Computed values

Compound, Symmetry, Case, experimental value, Method, Result
TaHf₃KSb₂S₁₂, "P2, #3", -, -, r²SCAN, formation energy -1.27 eV per atom
PtThY₂, "Pnma, #62", -, -, r²SCAN, formation energy -0.69 eV per atom
Ta₂Hf₂SrN₅, "R3̄m, #166", -, -, r²SCAN, formation energy -1.41 eV per atom
spinel Hf₃N₄, -, -, "Hf3N4 (cubic (c-Hf3N4), I-43d): band gap = 1.8 eV", r²SCAN, calculated minimum direct energy gap 1.45 eV
K3SbO, P-1, (001) surface, -, r2SCAN+rVV10, surface energy σ 0.25 J/m²
AlAg₂BSe₄, "I4̄, #82", -, -, r2SCANh, formation energy -0.47 eV per atom
AlCuTe₂, "P2₁/c, #14", -, -, r2SCAN+rVV10, atomic volume 25.0 A^3/atom
IrCa₉, "P3̄m1, #164", -, -, r²SCAN, shear modulus 8 GPa; elastic modulus 21 GPa
CeCu3Al4O12, Im-3, "(110) surface, slab: large", -, r²SCAN, E_ads(O) from r2SCAN 2.54 eV; r2SCAN-calculated adsorption energy E_ads for OOH 3.07 eV; difference in adsorption energy (O minus OOH) at the r2SCAN level -0.53 eV
Ba2PdHO2, Immm, -, -, r2SCAN+rVV10, magnetic moment 0.00 μB per atom
Mo₃V₂O₁₄, "P2₁/m, #11", -, -, r²SCAN, shear modulus 45 GPa; elastic modulus 116 GPa
ZnBe₃Po₄(112̄0) surface, "P3m1, #156", -, -, r2SCAN+rVV10, surface energy σ 0.36 J/m²
Be₇Zn₇AgTlS₁₆, "Cm, #8", -, -, r2SCANh, calculated band-gap energy 2.03 eV
AuCa₃Si₄, "P6̄, #174", -, -, r²SCAN, ρ 3.94 g/cm3; E_compound − E_competing phases 176 meV/atom; cohesive energy 4.04 eV per atom; D(EF) 0.30 per eV per atom
MgHf7S12, C2/m, no spin, -, r²SCAN, ρ 6.81 g/cm3; cohesive energy 5.83 eV per atom; D(EF) 0.425 per eV per atom
In₂Cd₂Te₅, "P2₁, #4", -, -, r2SCAN+rVV10, magnetic moment 0.00 μB per atom